We ran r²SCAN on an O atom (neighbours In at 2.11 Å (which has 5 O), In at 2.13 Å (5 O), In at 2.14 Å (5 O), Zn at 2.29 Å (3 O); 3.41 Å from the defect) at an O vacancy holding one H (charge -1; as H on metal; the missing O was bonded to 4 In; nearest metals In at 1.7 Å, In at 2.4 Å, In at 2.5 Å, In at 2.5 Å and Zn at 2.8 Å) in amorphous In-Zn mixed oxide with a molar In-to-Zn ratio of 2:1 (remark: not checked against measurements; a learned potential made the glass; it may ionize in a larger cell; metals trap two of the electrons, and in HSE06 such forms are almost never as stable as charge +1; includes a lasting rearrangement of the glass; without the cell's charged background, about 0.2 eV higher per unit of positive charge; with the core hole its sign may differ) and found that its initial-state contribution to the O 1s binding energy shift from the average over O atoms in the defect-free film is 0.25 eV and its initial-state ΔBE(O 1s) vs. the same atom without the defect is 0.51 eV.
When an O atom (bonded to 3 Ga; 3.63 Å from the defect) at interstitial H (charge +1; as a hydroxyl; nearest metals Ga at 2.3 Å, Ga at 2.4 Å, Ga at 2.7 Å, Ga at 2.9 Å and Ga at 3.1 Å) in amorphous Ga-Zn mixed oxide with a molar Ga-to-Zn ratio of 5:1 is calculated with r²SCAN (remark: not checked against measurements; a learned potential made the glass; without the cell's charged background, about 0.2 eV higher per unit of positive charge; with the core hole its sign may differ), the initial-state contribution to the O 1s binding energy shift from the average over O atoms in the defect-free film is -0.13 eV and the initial-state ΔBE(O 1s) vs. the same atom without the defect is -0.25 eV.
We ran r²SCAN on an O atom (bonded to 1 In, 1 Ga and 2 Zn; 3.80 Å from the defect) at an O vacancy (charge 0; the missing O was bonded to 3 Ga; nearest metals Ga at 2.2 Å, Ga at 2.3 Å, Ga at 2.3 Å, Zn at 2.8 Å and Ga at 3.1 Å) in amorphous In-Ga-Zn-O (In:Ga:Zn = 1:4:1) (remark: not checked against measurements; a learned potential made the glass; includes a lasting rearrangement of the glass; with the core hole its sign may differ) and found that its initial-state contribution to the O 1s binding energy shift from the average over O atoms in the defect-free film is -0.17 eV and its initial-state ΔBE(O 1s) vs. the same atom without the defect is -0.31 eV.
We ran r²SCAN on an O atom (bonded to 3 Ga; 2.85 Å from the defect) at interstitial H (charge -1; as a hydroxyl; nearest metals Ga at 2.5 Å, Ga at 2.6 Å, Ga at 2.9 Å, Ga at 3.2 Å and Ga at 3.2 Å) in amorphous form of Ga2O3 (remark: not checked against measurements; a learned potential made the glass; it may ionize in a larger cell; metals trap two of the electrons; without the cell's charged background, about 0.2 eV higher per unit of positive charge; with the core hole its sign may differ) and found that its initial-state contribution to the O 1s binding energy shift from the average over O atoms in the defect-free film is -0.36 eV and its initial-state ΔBE(O 1s) vs. the same atom without the defect is -0.02 eV.